Simulation summary

Mg$_{3}$Cd$_{5}$Hg$_{2}$S$_{2}$Se$_{8}$ (Pm) was studied in LDA (remark: doubtful: it includes the strain energy of another functional's geometry), where its mixing enthalpy with respect to R3m Cd$_{4}$HgSSe$_{4}$ and R3m Mg$_{4}$HgSSe$_{4}$ equals 7.592 meV/atom.